Computed values

When tetragonal TiMnO<sub>4</sub> [I-4m2] is calculated with r2SCAN+U, the elastic tensor component C<sub>11</sub> is 408 GPa, the elastic tensor component C<sub>12</sub> is 106 GPa, the elastic tensor component C<sub>13</sub> is 123 GPa, the elastic tensor component C<sub>33</sub> is 249 GPa, the elastic tensor component C<sub>44</sub> is 56.5 GPa and the elastic tensor component C<sub>66</sub> is 64.7 GPa. When tetragonal Fe<sub>4</sub>NbSi<sub>2</sub> [P4<sub>2</sub>/mnm] is calculated with r2SCAN, the ⟨ε<sub>2</sub>^inter⟩ (800–2500 nm) is 39. We ran r2SCAN on orthorhombic AlMg<sub>2</sub>Sr [Cmcm] and found that its magnitude of the Mg quadrupole coupling constant is 2.74 MHz, its highest nuclear quadrupole resonance frequency of magnesium is 0.808 MHz, its V<sub>zz</sub>(Al) is 0.84 ×10²¹ V/m², its asymmetry parameter η of the Al EFG tensor is 0.52, its magnitude of the Al quadrupole coupling constant is 2.97 MHz and its highest nuclear quadrupole resonance frequency of aluminum is 0.849 MHz. We ran r2SCAN+rVV10 on monoclinic Ba<sub>6</sub>PTe<sub>2</sub>I<sub>3</sub> [C2/m] and found that its density of states at the Fermi level is 0.39 per eV per atom. When orthorhombic Zn<sub>2</sub>Au<sub>8</sub>Si [Immm] is calculated with r2SCAN, the ⟨ε<sub>2</sub>^inter⟩ (800–2500 nm) is 39. We ran r2SCAN on orthorhombic Y<sub>3</sub>La [Cmcm] and found that its net magnetization is 0.54 Bohr magnetons per atom. We ran r2SCAN on orthorhombic Ga<sub>6</sub>Fe<sub>2</sub>Sc<sub>3</sub> [Pnma] and found that its average Sc Bader charge is 1.47 e, its average Fe Bader charge is -0.26 e and its average Ga Bader charge is -0.65 e. When triclinic Er<sub>2</sub>ZnS<sub>2</sub>O<sub>14</sub>Te<sub>2</sub> [P-1] is calculated with r2SCAN, the elastic tensor component C<sub>44</sub> is 41.6 GPa, the elastic tensor component C<sub>55</sub> is 42.6 GPa, the elastic tensor component C<sub>66</sub> is 27.9 GPa, the elastic tensor component C<sub>14</sub> is 5.7 GPa, the elastic tensor component C<sub>15</sub> is -9.9 GPa and the elastic tensor component C<sub>16</sub> is 16.8 GPa. We ran r2SCAN on rhombohedral Bi<sub>3</sub>O<sub>7</sub>As [R3m] and found that its As–O nearest-neighbor distance is 1.71 angstrom and its Bi–O nearest-neighbor distance is 2.11 angstrom. We ran r2SCAN on tetragonal Rh<sub>5</sub>NiMg<sub>4</sub> [P4/mmm] and found that its Ni local moment is 1.19 Bohr magnetons. We ran r2SCAN+rVV10 on monoclinic HgTlICl<sub>2</sub> [P2<sub>1</sub>/m] and found that its average Tl Bader charge is 0.71 e, its average Hg Bader charge is 0.72 e, its average I Bader charge is -0.26 e and its average Cl Bader charge is -0.58 e. When monoclinic KNaBa<sub>2</sub>B<sub>2</sub>O<sub>6</sub> [C2/m] is calculated with r2SCAN shifted to the HSE06 gap, the long-wavelength limit of the optical refractive index n<sub>∞</sub> is 1.70, the high-frequency dielectric constant is 2.88, the index of refraction n for 589 nm light is 1.72, the birefringence Δn at long wavelengths is 0.037, the 589 nm birefringence is 0.039 and the Abbe coefficient is 56.